First-principles data

Task: estimate the hybrid DFT (HSE06) result for Cd₂Mg₂S₃Se (P3m1).
Answer: computed energy band gap 2.35 eV

Q: What does WC give for InPd₃ (Pm-3m)?
A: The computed energy band gap is 0.00 eV.

Task: estimate the WC result for zinc-blende beryllia (+3% biaxial strain in the (001) plane, other dimensions held).
Answer: computed energy band gap 6.36 eV
As measured, unstrained BeO (P63mc) has a band gap of 10.4 eV.

Task: estimate the hybrid DFT (HSE06) result for CaRaBaSeO₆ (F-43m).
Answer: computed energy band gap 4.07 eV

Q: What does WC give for Hf2N2S (P-3m1) (at 6 GPa)?
A: The computed energy band gap is 0.80 eV.

Q: What does r²SCAN0 give for Ba2AsCl (P4/mmm)?
A: The computed energy band gap is 1.11 eV.

Task: estimate the PBEsol+DMFT result for AlRh₂W (I4/mmm).
Answer: computed energy band gap 0.00 eV

Q: What does r²SCAN+rVV10 give for Cu₇Ni (Fm-3m)?
A: The computed energy band gap is 0.00 eV.

Q: What does hybrid DFT (HSE06) give for In₂Pd₃Au (Amm2) (on the lattice of AuAg3In2)?
A: The computed energy band gap is 0.00 eV.

Task: estimate the hybrid DFT (HSE06) result for InGa3NP2As (Pmm2) (-3% biaxial strain in the (001) plane).
Answer: computed energy band gap 0.52 eV

Task: estimate the hybrid DFT (HSE06) result for cubic tin monotelluride (+2% uniaxial strain along [110]).
Answer: computed energy band gap 0.18 eV
Measurements on unstrained SnTe (NaCl type, Fm-3m) find a band gap of 0.3 eV.

Q: What does DFT (r2SCAN) give for Li2CdZnSb2 (R3m)?
A: The computed energy band gap is 0.80 eV.

Task: estimate the hybrid DFT (HSE06) result for BaTl2Te4 (Cccm).
Answer: computed energy band gap 0.68 eV

Q: What does hybrid DFT (HSE06) give for Tl4Au4Se2TeS (Imm2)?
A: The computed energy band gap is 0.96 eV.

Task: estimate the hybrid DFT (HSE06) result for BaSi₆N₈O (Imm2) (-3.6% biaxial strain in the (001) plane, other dimensions held).
Answer: computed energy band gap 5.68 eV

Q: What does PBEsol+D3(BJ) give for KCP (Cc)?
A: The computed energy band gap is 2.64 eV.